methylated amorphous SiO2 (a model of SiOCH), with 2.8 Si-CH3 and 1.4 OH per nm², reaction O-H* + Ta(NtBu)(NMe2)3 → O-Ta(NtBu)(NMe2)2* + HNMe2 (Ta(NtBu)(NMe2)3 = (tert-butylimido)tris(dimethylamido)tantalum) at a full inhibitor layer of (dimethylamino)trimethylsilane (bound by SiMe3(NMe2) + H* → SiC3H9* + C2H7N; 0.7 per nm²), 1.45 nm² cell, gas at 10 Pa / transition-state theory on optB88-vdW//r2SCAN+rVV10 (remark: not checked against measurements; one patch of a glass that a learned potential made; the slab may have a lower form; with estimated vibrations) / log10 of net reaction events per site per second at 150 °C, disregarding competing reactions 3.9 / log10 of net reaction events per site per second at 250 °C, disregarding competing reactions 2.9 / log10 of net reaction events per site per second at 350 °C, disregarding competing reactions 2.0